Calculated properties

Q: What does r²SCAN+rVV10 give for the reaction Hf(NMe2)4 → C8H23HfN4* + H* (by C-H scission; Hf(NMe2)4 = tetrakis(dimethylamido)hafnium) at a full inhibitor layer of (tert-butyl)(dimethylamino)dimethylsilane (bound by SiMe2(tBu)(NMe2) → SiC8H20N* + ½ H2; 2.0 per nm²) on bare (110) face of tungsten (1.48 nm² surface unit cell) (remark: the inhibitors move aside, over an unknown barrier)?
A: The partial charge of the reacting W atom at the transition state from Bader analysis is 0.16 e, the partial charge of the reacting C atom at the transition state from Bader analysis is 0.31 e and the partial charge of the reacting H atom at the transition state from Bader analysis is -0.28 e.